Calculated properties

Calculations on the reaction Si3H8* + Cl* → SiH3SiH2SiH2* + HCl* on Ru/Si-terminated CsCl-type RuSi(110) precovered with 7.2 Cl per nm² (0.97 nm² cell) with optB88-vdW//rev-vdW-DF2 (remark: the same calculation in rev-vdW-DF2 missed its lab check on clean surfaces' barriers; the surface itself rearranges; the layer rearranges into a higher form than its reference, and a lower one may exist; it may split as it lands; the barrier may be too high, as the path starts above the reactants' lowest state; the barrier may be too low, as DFT didn't follow the whole path) yield an activation barrier with respect to the separately adsorbed reactants of 2.43 eV. Calculations on the reaction Ni(tmeda)Cl* + AlH(CH3)2Cl* → Ni(tmeda)(CH3)Cl* + AlH(CH3)Cl* on Al-terminated Ni2Al3(10-11) (tmeda: tetramethylethylenediamine) with rev-vdW-DF2 (remark: this method missed its lab check; the barrier may be far too high, as the path may not begin at the reactant's lowest pose) yield an activation barrier with respect to the separately adsorbed reactants of 1.89 eV. With rev-vdW-DF2, we obtain for the reaction MoF2* + H* → MoF* + HF* on Mo/Si-terminated tetragonal MoSi2(110) (remark: this method missed its lab check; the saddle is only one stage's, and another may be higher; DFT didn't follow the whole path) an activation barrier with respect to the separately adsorbed reactants of 1.40 eV. With rev-vdW-DF2, we obtain for the reaction Ni(iPr-dad)* + O* → Ni* + CH3CH(CH3)NCH(O)CHNCH(CH3)CH3* on Ni(111) (iPr-dad: 1,4-diisopropyl-1,4-diazabutadiene) (remark: this method missed its lab check; the saddle is only one stage's, and another may be higher; DFT didn't follow the whole path) an activation barrier with respect to the separately adsorbed reactants of 1.80 eV. Calculations on the reaction Hf(N(CH3)2)2Cp(NH)* + H* → Hf(N(CH3)2)Cp(NH)* + HN(CH3)2* on Hf/N-terminated HfN(100) with RPBE//rev-vdW-DF2 (remark: the barrier may be far too high, as the path may not begin at the reactant's lowest pose) yield an activation barrier with respect to the separately adsorbed reactants of 1.95 eV. Calculations on the reaction CCHCH2CHCCHCH2CO* + O* → CCHCH2CHCCHCHCO* + OH* on Pt(111) with RPBE//rev-vdW-DF2 yield an activation barrier with respect to the separately adsorbed reactants of 1.23 eV. With r2SCAN+rVV10//rev-vdW-DF2, we obtain for the reaction MoCp(CO)2(NO)* + O* → Mo(cyclo[CCHCHCHCH])(CO)2(NO)* + OH* on Mo(110) precovered with 4.6 O per nm² (periodic surface cell of 1.75 square nanometres) (remark: the same calculation in rev-vdW-DF2 missed its lab check on clean surfaces' barriers; the barrier may be too high, as the path starts above the reactants' lowest state) an activation barrier with respect to the separately adsorbed reactants of 3.06 eV. With RPBE//rev-vdW-DF2, we obtain for the reaction HfI4* + SiI3* → HfI3* + SiI4* on HfSi(210) with Si termination (axis convention b < c < a) (remark: an adsorbate has partly split; close to its periodic image, so may depend on the cell's size; the barrier may be too low, as DFT didn't follow the whole path; a much lower path may exist) an activation barrier with respect to the separately adsorbed reactants of 1.21 eV. With RPBE//rev-vdW-DF2, we obtain for the reaction Rh(CH2CHCHCH2)* + O* → Rh(CH2CHCHCH)* + OH* on the Rh(100) surface an activation barrier with respect to the separately adsorbed reactants of 1.27 eV. Calculations on the surface step Ir(hfac)* + H* → Ir* + Hhfac* on Ir(100) (Hhfac: hexafluoroacetylacetone (enol), hfac: hexafluoroacetylacetonate) with r2SCAN+rVV10//rev-vdW-DF2 (remark: the same calculation in rev-vdW-DF2 missed its lab check; only an estimate, as no saddle converged) yield an activation barrier with respect to the separately adsorbed reactants of 1.54 eV. With optB88-vdW//rev-vdW-DF2, we obtain for the reaction Ru(hfac)* + H* → Ru* + Hhfac* on Ru(0001) (Hhfac: hexafluoroacetylacetone (enol), hfac: hexafluoroacetylacetonate) (remark: the same calculation in rev-vdW-DF2 missed its lab check; the barrier may be far too high, as the path may not begin at the reactant's lowest pose; an earlier saddle may be higher) an activation barrier with respect to the separately adsorbed reactants of 1.46 eV. Calculations on the reaction MoBr4* + SiH3* → MoBr3* + SiH3Br* on Si-terminated Mo5Si3(110) with rev-vdW-DF2 (remark: this method missed its lab check; close to its periodic image, so may depend on the cell's size) yield an activation barrier with respect to the separately adsorbed reactants of 1.22 eV. Calculations on the reaction ZrCp2Cl2* + SiI3* → ZrCp2Cl* + SiClI3* on Si-terminated ZrSi2(021) (axes c < a < b) with rev-vdW-DF2 (remark: this method missed its lab check; close to its periodic image, so may depend on the cell's size; only an estimate, as no saddle converged; the top lies below the separated reactants or products) yield an activation barrier with respect to the separately adsorbed reactants of 0.59 eV. Calculations on the reaction Al(C2H5)* + H* → Al* + C2H6* on Al-terminated D023-ZrAl3(110) with RPBE//rev-vdW-DF2 yield an activation barrier with respect to the separately adsorbed reactants of 1.84 eV. Calculations on SiH4* + Cl* → SiH3* + HCl* on Ni/Si-terminated NiSi(111) with 6.9 Cl/nm² precoverage (periodic surface cell of 1.16 square nanometres) with rev-vdW-DF2 (remark: this method missed its lab check on clean surfaces' barriers; the layer rearranges into a higher form than its reference, and a lower one may exist; the surface itself rearranges; DFT didn't follow the whole path) yield an activation barrier with respect to the separately adsorbed reactants of 1.46 eV. With optB88-vdW//rev-vdW-DF2, we obtain for the reaction H2* + Cl* → HCl* + H* on Al/Cu-terminated η2-CuAl(001) (axes b < c < a) (remark: the same calculation in rev-vdW-DF2 missed its lab check) an activation barrier with respect to the separately adsorbed reactants of 1.88 eV. With rev-vdW-DF2, we obtain for the reaction Ni(iPr-amd)* + H* → Ni* + HiPr-amd* on Al-terminated NiAl(100) (HiPr-amd: N,N'-diisopropylacetamidine, iPr-amd: N,N'-diisopropylacetamidinate) (remark: this method missed its lab check) an activation barrier with respect to the separately adsorbed reactants of 1.39 eV. Calculations on the reaction Si2H6* + Cl* → SiH3SiH2* + HCl* on Si-terminated MnP-type RhSi(011) (axes b < a < c) precovered with 8.8 Cl per nm² (1.58 nm² cell) with optB88-vdW//rev-vdW-DF2 (remark: the same calculation in rev-vdW-DF2 missed its lab check on clean surfaces' barriers; an adsorbed state may be short-lived; a lower minimum lies just before the saddle; DFT didn't follow the whole path) yield an activation barrier with respect to the separately adsorbed reactants of 0.97 eV. With optB88-vdW//rev-vdW-DF2, we obtain for the surface step Si2H6* + F* → SiH3SiH2* + HF* on the Si-terminated (112) surface of tetragonal WSi2 with 14.5 pre-adsorbed F per nm² (periodic surface cell of 1.24 square nanometres) (remark: the same calculation in rev-vdW-DF2 missed its lab check on clean surfaces' barriers; the surface itself rearranges; the layer rearranges into a lower form than its reference; the layer has a lower arrangement that the search missed; the layer rearranges into a higher form than its reference, and a lower one may exist; may include a further rebuilding of the surface) an activation barrier with respect to the separately adsorbed reactants of 2.51 eV. Calculations on the reaction TiCpCl3* + H* → TiCpCl2* + HCl* on Al-terminated γ-TiAl(110) precovered with 6.6 H per nm² (periodic surface cell of 1.37 square nanometres) with RPBE//rev-vdW-DF2 (remark: the layer rearranges into a lower form than its reference; the layer has a lower arrangement that the search missed; the path's real top is probably higher; only an estimate, as no saddle converged) yield an activation barrier with respect to the separately adsorbed reactants of 1.56 eV. Calculations on the reaction H2O2* + Cl* → OOH* + HCl* on Co(0001) with r2SCAN+rVV10//rev-vdW-DF2 (remark: the same calculation in rev-vdW-DF2 missed its lab check; only an estimate, as no saddle converged; a reactant or product has no intact minimum) yield an activation barrier with respect to the separately adsorbed reactants of 1.27 eV. With optB88-vdW//rev-vdW-DF2, we obtain for the reaction Ti(NH2)Cp2* + H* → Ti(NH2)(Cp)* + CpH* on N/Ti-terminated TiN(100) (remark: the same calculation in rev-vdW-DF2 missed its lab check; the saddle is only one stage's, and another may be higher; the barrier may be far too high, as the path may not begin at the reactant's lowest pose; DFT didn't follow the whole path) an activation barrier with respect to the separately adsorbed reactants of 1.14 eV.